First-principles data

amorphous Zn0.79Ga0.15W0.06O1.2 was studied in r2SCAN+rVV10 (remark: a learned potential made the glass), where its density equals 5.745 g/cm³, its Young's modulus equals 90.966 GPa, its mean coordination of the cations equals 4.306, its mean bond length equals 1.962 Å and its formation energy equals -1.703 eV/atom.